Computed values

According to r2SCAN, an O atom (neighbours Zn at 1.91 Å (which has 4 O), In at 2.07 Å (5 O), In at 2.07 Å (6 O); 2.41 Å from the defect) at interstitial H (charge 0; as H on metal; nearest metals Zn at 1.7 Å, Zn at 1.7 Å, Ga at 2.8 Å, In at 3.1 Å and In at 3.2 Å) in amorphous InGaZnO4 (cooled at 3 K/ps) (remark: a learned potential made the glass; the structure isn't a minimum in HSE06; this form is never the stable one in HSE06) has a net s spin on the atom (in its PAW sphere) of 0.004 electrons and a net p spin on the atom (in its PAW sphere) of 0.148 electrons.